Computed values

Q: What does PBEsol give for Cu3AuPd2 (P4/mmm)?
A: The electronic DOS in a window of about ±0.2 eV centered on the Fermi energy is 0.279 states/eV per atom, the direction-averaged Drude plasma frequency is 5.792 eV, the in-plane Drude plasma frequency is 5.830 eV, the ħω_p,c is 5.716 eV, the orientationally averaged ρλ figure of merit is 12.28 10⁻¹⁶ Ω m² and the basal-plane ρλ is 11.63 10⁻¹⁶ Ω m².

Task: estimate the PET-OMat-S (machine-learned potential) result for LiKGeCl6 (F-43m).
Answer: mean atomic volume 26.2 Å^3/atom

Task: estimate the LDA result for Heusler Fe2MnSi ((110) in-plane biaxial strain of +1.6%).
Answer: calculated bandgap energy 0.00 eV

Task: estimate the PBEsol result for Al3InSbAs3 (P3m1) (fixed GaAl3SbAs3 cell).
Answer: lowest zone-center optical phonon frequency (negative if imaginary) 34.93 cm^-1

Task: estimate the r2SCAN result for Tl2FBr (R-3m).
Answer: E_f -1.43 eV/atom

Q: What does GW (G₀W₀@r2SCAN) give for AgCs2Cl (P4/mmm)?
A: The calculated bandgap energy is 1.97 eV.

Q: What does r2SCAN give for NbTaY2O8 (P2)?
A: The electron effective mass m* is 3.64 m₀.

Task: estimate the r2SCAN result for sodium bismuth titanate (P4mm) (remark: doubtful).
Answer: unit cell dimension c 4.403 Å